InGaZnO4 (amorphous, low density, 5.24 g/cm³), O atom (bonded to 1 In and 2 Ga at 1.84 to 2.11 Å) (the lower in coupling of 2 such), defect-free, quenched sample 1
functional: r²SCAN
remark: such values missed their lab check; a learned potential made the glass
¹⁷O quadrupole coupling constant (C_Q): -4.99 MHz
electric field gradient asymmetry parameter: 0.70

amorphous mixed oxide of indium, gallium and zinc in the atomic proportions 3:1:1, O atom (bonded to 2 In and 1 Ga; 3.76 Å from the defect) at interstitial H (charge +1; as a hydroxyl; nearest metals Zn at 2.4 Å, Zn at 2.4 Å, In at 2.6 Å, Zn at 2.8 Å and Zn at 2.9 Å)
functional: LAK on r²SCAN geometries
remark: such values missed their lab check; a learned potential made the glass
¹⁷O quadrupole coupling constant (C_Q): -3.63 MHz